Relaxed structures from a DFT study of the aqueous cleavage of the Si-Ge bond of Si(OH)2-Ge on an edge of a ten-atom cage cut from silicon and capped with H, as on a (100) face, with Si elsewhere (a cluster model of SiGe) by F⁻; 3 further explicit waters

They can include metastable forms and fragments. Learned potentials proposed many of the starting structures.

The reactants' complex (1 F, 1 Ge, 22 H, 5 O and 9 Si atoms, charge -1, singlet), relaxed in B3LYP-D4 in a continuum of water:
38
pbc="F F F"
O -2.212 1.72 0.218
Si -1.166 0.842 -0.696
O -1.877 0.172 -2.033
Si 0.5 2.285 -1.507
Si 1.795 3.132 0.257
Si 2.825 1.383 1.436
Si 4.171 0.141 -0.033
Si 2.878 -0.742 -1.782
Si 1.877 1.038 -2.942
Si 1.254 -2.172 -0.875
Ge -0.165 -0.926 0.597
Si 1.176 -0.009 2.356
F -3.797 0.434 1.675
O -2.608 -0.714 3.708
O -2.959 -2.236 -1.628
O -4.509 -1.765 0.532
H -2.862 1.214 0.815
H -2.292 -0.729 -1.924
H -0.112 3.417 -2.265
H 2.84 4.049 -0.279
H 0.937 3.923 1.184
H 3.675 1.954 2.522
H 4.836 -0.965 0.713
H 5.241 1.014 -0.592
H 3.765 -1.5 -2.715
H 2.951 1.903 -3.509
H 1.076 0.513 -4.082
H 1.932 -3.288 -0.158
H 0.439 -2.774 -1.968
H -1.223 -1.881 1.203
H 1.823 -1.096 3.144
H 0.328 0.78 3.291
H -2.004 -1.351 3.299
H -3.047 -0.266 2.937
H -3.529 -2.096 -0.825
H -2.249 -2.827 -1.335
H -5.445 -1.681 0.295
H -4.264 -0.895 0.964

The products' complex (1 F, 1 Ge, 22 H, 5 O and 9 Si atoms, charge -1, singlet), relaxed in B3LYP-D4 in a continuum of water:
38
pbc="F F F"
O 2.106 -1.785 0.067
Si 2.051 -1.012 -1.388
O 1.052 -1.599 -2.463
Si 1.978 1.303 -0.944
Si 0.073 2.556 -1.525
Si -1.671 2.722 0.044
Si -0.809 3.12 2.191
Si 0.714 1.428 2.763
Si 2.539 1.657 1.307
Si -0.362 -0.659 2.73
Ge -1.609 -1.061 0.728
Si -2.999 0.797 0.166
F 3.604 -1.167 -1.939
O 0.655 -4.056 0.438
O -1.292 -0.719 -3.36
O -0.167 -3.898 -2.137
H 1.556 -2.597 0.218
H -0.661 -1.284 -0.455
H 3.068 1.938 -1.749
H -0.481 2.087 -2.828
H 0.549 3.951 -1.755
H -2.52 3.881 -0.365
H -1.931 3.174 3.17
H -0.114 4.438 2.229
H 1.195 1.67 4.157
H 3.051 3.046 1.497
H 3.638 0.731 1.703
H 0.614 -1.758 2.964
H -1.323 -0.672 3.87
H -2.453 -2.346 0.904
H -3.693 0.547 -1.127
H -4.042 0.998 1.21
H -1.273 0.248 -3.382
H -0.09 -3.899 1.037
H -0.397 -0.984 -3.002
H 0.298 -3.013 -2.282
H -1.112 -3.701 -2.224
H 0.256 -4.082 -0.472

An intermediate (1 F, 1 Ge, 22 H, 5 O and 9 Si atoms, charge -1, singlet), relaxed in B3LYP-D4 in a continuum of water:
38
pbc="F F F"
O 0.338 2.651 -1.061
Si -0.74 1.524 -1.632
O -2.366 1.919 -1.599
Si -0.031 -0.684 -1.935
Si -1.846 -2.178 -1.926
Si -2.619 -2.7 0.223
Si -0.815 -3.673 1.368
Si 0.896 -2.094 1.663
Si 1.649 -1.366 -0.436
Si 0.007 -0.217 2.741
Ge -1.42 0.835 1.095
Si -3.279 -0.705 1.259
F -0.512 1.985 -3.245
O 2.838 2.583 -2.187
O 1.468 2.991 1.372
O 3.932 2.359 0.317
H 0.6 2.682 -0.106
H -2.693 2.268 -2.444
H 0.582 -0.832 -3.297
H -1.412 -3.43 -2.614
H -2.95 -1.601 -2.748
H -3.719 -3.706 0.109
H -0.311 -4.858 0.614
H -1.262 -4.169 2.703
H 2.037 -2.732 2.389
H 2.623 -0.253 -0.248
H 2.396 -2.474 -1.103
H 1.161 0.661 3.123
H -0.606 -0.632 4.041
H -1.995 2.05 1.94
H -4.477 -0.21 0.512
H -3.779 -1.032 2.632
H 1.907 2.671 -1.869
H 3.033 3.419 -2.638
H 1.261 2.356 2.076
H 2.382 2.751 1.079
H 3.629 2.427 -0.623
H 4.093 1.413 0.454

An intermediate (1 F, 1 Ge, 22 H, 5 O and 9 Si atoms, charge -1, singlet), relaxed in B3LYP-D4 in a continuum of water:
38
pbc="F F F"
O -0.841 -3.794 -0.865
Si -0.358 -2.354 -1.443
O 1.216 -2.124 -1.036
Si -1.778 -0.589 -0.86
Si -1.339 0.109 1.346
Si -0.034 2.046 1.549
Si -1.065 3.678 0.219
Si -0.738 3.117 -2.033
Si -1.86 1.106 -2.499
Si 1.561 2.898 -2.445
Ge 2.398 0.895 -1.377
Si 2.198 1.717 0.896
F -0.393 -2.552 -3.061
O -1.759 -4 1.598
O 0.383 -3.527 3.193
O 2.207 -2.313 1.564
H 1.842 -2.262 0.652
H 1.609 -1.221 -1.253
H -3.137 -1.211 -0.847
H -2.664 0.371 1.982
H -0.726 -1.025 2.089
H -0.134 2.46 2.984
H -0.464 5.018 0.486
H -2.517 3.78 0.546
H -1.378 4.159 -2.895
H -1.371 0.535 -3.786
H -3.308 1.409 -2.695
H 2.18 4.209 -2.062
H 1.71 2.836 -3.935
H 3.946 1.238 -1.536
H 2.737 0.715 1.877
H 2.904 2.991 1.258
H -1.194 -3.864 0.073
H -2.42 -3.311 1.766
H -1.007 -3.796 2.215
H 0.163 -2.9 3.899
H 1.045 -3.052 2.627
H 2.385 -1.391 1.809

A reactant or product on its own (1 Ge, 16 H, 2 O and 9 Si atoms, singlet), relaxed in B3LYP-D4 in a continuum of water:
28
pbc="F F F"
O 2.396 -1.048 -2.482
Si 1.957 0.126 -1.388
O 2.993 1.426 -1.44
Si -0.138 0.924 -2.066
Si -0.821 2.575 -0.543
Si -0.976 1.686 1.625
Si -2.504 -0.097 1.616
Si -1.804 -1.776 0.129
Si -1.653 -0.868 -2.031
Si 0.284 -2.594 0.819
Ge 1.867 -0.798 0.825
Si 1.12 0.905 2.333
H 3.134 -1.639 -2.262
H 3.863 1.353 -1.016
H -0.049 1.498 -3.44
H 0.149 3.705 -0.56
H -2.15 3.11 -0.949
H -1.461 2.748 2.555
H -3.848 0.401 1.209
H -2.624 -0.662 2.989
H -2.806 -2.882 0.126
H -1.213 -1.916 -2.994
H -2.998 -0.393 -2.458
H 0.743 -3.668 -0.104
H 0.164 -3.183 2.181
H 3.261 -1.318 1.254
H 2.102 2.024 2.358
H 1.012 0.361 3.715

A reactant or product on its own (1 F, 1 Ge, 17 H, 2 O and 9 Si atoms, singlet), relaxed in B3LYP-D4 in a continuum of water:
30
pbc="F F F"
O -2.709 -1.499 -2.798
Si -2.215 -1.073 -1.298
O -3.33 -1.793 -0.342
F -0.782 -1.792 -1.019
Si -1.898 1.214 -0.972
Si -1.833 1.714 1.322
Si 0.105 0.87 2.338
Si 0.115 -1.485 2.241
Ge 1.821 -2.393 0.824
Si 2.396 -1.157 -1.149
Si 2.026 1.161 -0.975
Si 1.977 1.808 1.28
Si 0.072 1.875 -2.065
H -2.263 -1.126 -3.574
H -3.243 -1.718 0.622
H -3.072 1.889 -1.595
H -1.876 3.195 1.472
H -3.045 1.149 1.977
H 0.09 1.286 3.771
H 0.343 -2.001 3.62
H -1.229 -1.962 1.817
H 1.436 -3.838 0.431
H 3.105 -2.493 1.686
H 1.706 -1.71 -2.343
H 3.86 -1.343 -1.366
H 3.166 1.854 -1.648
H 3.225 1.354 1.956
H 1.913 3.293 1.384
H 0.085 3.363 -2.133
H 0.054 1.356 -3.461
